Q: What does r2SCAN+U give for Rb2WCl2F4 [C2/m]?
A: The electron density of states mass is 14 m_e, the effective density of conduction states at 300 K is 1.3e+21 per cm³, the distance to the next conduction band of its spin is 0.97 eV, the hole mass is 24 m_e, the hole density of states mass is 11 m_e and the effective density of valence states at 300 K is 9.4e+20 per cm³.

Task: estimate the r2SCAN+rVV10 result for Cm2TeS2 [P-3m1].
Answer: electron density of states mass 2.2 m_e, effective density of conduction states at 300 K 8.4e+19 per cm³, distance to the next conduction band of its spin 0.00 eV, hole mass 0.64 m_e, hole density of states mass 0.60 m_e and effective density of valence states at 300 K 1.2e+19 per cm³

Task: estimate the r2SCAN meta-GGA result for Pb(SCN)Cl [Pnma].
Answer: electron density of states mass 2.0 m_e, effective density of conduction states at 300 K 7.3e+19 per cm³, distance to the next conduction band 0.03 eV, hole mass 1.6 m_e, hole density of states mass 1.8 m_e and effective density of valence states at 300 K 6.1e+19 per cm³

Task: estimate the r2SCAN+U result for Fe9Ti7O24 [P1].
Answer: electron density of states mass 7.3 m_e, effective density of conduction states at 300 K 5e+20 per cm³, distance to the next conduction band of its spin 0.07 eV, distance to the conduction bottom of the other spin 0.40 eV, hole density of states mass 11 m_e and effective density of valence states at 300 K 9.3e+20 per cm³

Task: estimate the r2SCAN+rVV10 result for Rb2TlTaS4 [I-4].
Answer: electron density of states mass 1.9 m_e, effective density of conduction states at 300 K 6.5e+19 per cm³, distance to the next conduction band 0.92 eV, hole mass 3.1 m_e, hole density of states mass 5.2 m_e and effective density of valence states at 300 K 2.9e+20 per cm³

Task: estimate the r2SCAN+rVV10 result for Cs2Ni2PtSe4 [Fmmm].
Answer: electron density of states mass 6.0 m_e, effective density of conduction states at 300 K 3.7e+20 per cm³, distance to the next conduction band 0.14 eV, hole mass 1.9 m_e, hole density of states mass 5.0 m_e and effective density of valence states at 300 K 2.8e+20 per cm³

Q: What does r2SCAN+rVV10 give for Rb4PdP2Se8 [P-1]?
A: The electron density of states mass is 2.1 m_e, the effective density of conduction states at 300 K is 7.4e+19 per cm³, the distance to the next conduction band is 0.63 eV, the hole mass is 2.5 m_e, the hole density of states mass is 4.1 m_e and the effective density of valence states at 300 K is 2.1e+20 per cm³.

Q: What does r2SCAN+U+rVV10 give for CsNaCoBr4 [P2_1/m]?
A: The electron density of states mass is 13 m_e, the effective density of conduction states at 300 K is 1.2e+21 per cm³, the distance to the next conduction band of its spin is 0.01 eV, the hole mass is 6.3 m_e, the hole density of states mass is 6.2 m_e and the effective density of valence states at 300 K is 3.9e+20 per cm³.

Task: estimate the r2SCAN meta-GGA result for SrIn2S4 [Cmcm].
Answer: electron density of states mass 0.74 m_e, effective density of conduction states at 300 K 1.6e+19 per cm³, distance to the next conduction band 1.64 eV, hole mass 1.6 m_e, hole density of states mass 2.7 m_e and effective density of valence states at 300 K 1.1e+20 per cm³

Q: What does r2SCAN+U give for Sr3CoRuO6 [C2/c]?
A: The electron density of states mass is 7.1 m_e, the effective density of conduction states at 300 K is 4.7e+20 per cm³, the distance to the next conduction band of its spin is 0.02 eV, the hole mass is 13 m_e, the hole density of states mass is 12 m_e and the effective density of valence states at 300 K is 1e+21 per cm³.

Task: estimate the r2SCAN meta-GGA result for Cs2AuF6 [I4/mmm].
Answer: electron density of states mass 5.7 m_e, effective density of conduction states at 300 K 3.4e+20 per cm³, distance to the next conduction band of its spin 0.36 eV, hole density of states mass 29 m_e, effective density of valence states at 300 K 3.8e+21 per cm³ and distance to the next valence band of its spin 1.66 eV

Task: estimate the r2SCAN+rVV10 result for Cs3RbCd2Cl8 [P-3m1].
Answer: electron density of states mass 0.48 m_e, effective density of conduction states at 300 K 8.2e+18 per cm³, distance to the next conduction band 1.01 eV, hole mass 4.4 m_e, hole density of states mass 6.3 m_e and effective density of valence states at 300 K 4e+20 per cm³

Task: estimate the r2SCAN+rVV10 result for C24H34N2O10 [P-1].
Answer: electron density of states mass 21 m_e, effective density of conduction states at 300 K 2.3e+21 per cm³, distance to the next conduction band 0.21 eV, hole mass 14 m_e, hole density of states mass 11 m_e and effective density of valence states at 300 K 9e+20 per cm³

Task: estimate the r2SCAN meta-GGA result for Cu2HfTe2Se [C2/m].
Answer: electron density of states mass 1.4 m_e, effective density of conduction states at 300 K 4.2e+19 per cm³, distance to the next conduction band 0.37 eV, hole mass 0.36 m_e, hole density of states mass 0.60 m_e and effective density of valence states at 300 K 1.2e+19 per cm³

Task: estimate the r2SCAN meta-GGA result for Cs2PbCdF6 [Fm-3m].
Answer: electron density of states mass 2.1 m_e, effective density of conduction states at 300 K 7.5e+19 per cm³, distance to the next conduction band 1.28 eV, hole mass 0.94 m_e, hole density of states mass 2.5 m_e and effective density of valence states at 300 K 9.8e+19 per cm³

Q: What does r2SCAN+rVV10 give for Tl2Bi2NpS6 [C2/m]?
A: The electron density of states mass is 4.5 m_e, the effective density of conduction states at 300 K is 2.4e+20 per cm³, the distance to the next conduction band of its spin is 0.00 eV, the distance to the conduction bottom of the other spin is 0.45 eV, the hole mass is 1.6 m_e and the hole density of states mass is 1.9 m_e.

Task: estimate the r2SCAN meta-GGA result for EuTiO3Br [C2/m].
Answer: electron density of states mass 4.8 m_e, effective density of conduction states at 300 K 2.7e+20 per cm³, distance to the next conduction band of its spin 0.01 eV, distance to the conduction bottom of the other spin 2.82 eV, hole mass 3.7 m_e and hole density of states mass 4.5 m_e

Q: What does r2SCAN meta-GGA give for BaCuF4 [I4/mcm]?
A: The electron density of states mass is 21 m_e, the effective density of conduction states at 300 K is 2.3e+21 per cm³, the distance to the next conduction band of its spin is 0.00 eV, the hole mass is 21 m_e, the hole density of states mass is 17 m_e and the effective density of valence states at 300 K is 1.8e+21 per cm³.

Task: estimate the r2SCAN meta-GGA result for CsNa2Li4B7O14 [P-1].
Answer: electron density of states mass 0.70 m_e, effective density of conduction states at 300 K 1.5e+19 per cm³, distance to the next conduction band 1.19 eV, hole mass 17 m_e, hole density of states mass 15 m_e and effective density of valence states at 300 K 1.5e+21 per cm³

Task: estimate the r2SCAN+U result for CsMnZrF7 [Cmcm].
Answer: electron density of states mass 8.4 m_e, effective density of conduction states at 300 K 6.1e+20 per cm³, distance to the next conduction band of its spin 0.02 eV, hole density of states mass 26 m_e, effective density of valence states at 300 K 3.3e+21 per cm³ and distance to the next valence band of its spin 0.00 eV

Task: estimate the r2SCAN+rVV10 result for Cs2TlInI4 [P2/m].
Answer: electron density of states mass 0.51 m_e, effective density of conduction states at 300 K 9.2e+18 per cm³, distance to the next conduction band 0.54 eV, hole mass 2.5 m_e, hole density of states mass 3.3 m_e and effective density of valence states at 300 K 1.5e+20 per cm³

Task: estimate the r2SCAN+rVV10 result for La2AuScTe5 [Cmc2_1].
Answer: electron density of states mass 0.57 m_e, effective density of conduction states at 300 K 1.1e+19 per cm³, distance to the next conduction band 0.29 eV, hole mass 0.29 m_e, hole density of states mass 0.39 m_e and effective density of valence states at 300 K 6.2e+18 per cm³

Q: What does r2SCAN+rVV10 give for Ba2Br3Cl [P-4m2]?
A: The electron density of states mass is 1.7 m_e, the effective density of conduction states at 300 K is 5.7e+19 per cm³, the distance to the next conduction band is 0.00 eV, the hole mass is 1.3 m_e, the hole density of states mass is 4.7 m_e and the effective density of valence states at 300 K is 2.6e+20 per cm³.

Q: What does r2SCAN+U give for Zn2FeTa2O8 [C2/c]?
A: The electron density of states mass is 5.8 m_e, the effective density of conduction states at 300 K is 3.5e+20 per cm³, the distance to the next conduction band of its spin is 0.06 eV, the hole density of states mass is 26 m_e, the effective density of valence states at 300 K is 3.4e+21 per cm³ and the distance to the next valence band of its spin is 1.25 eV.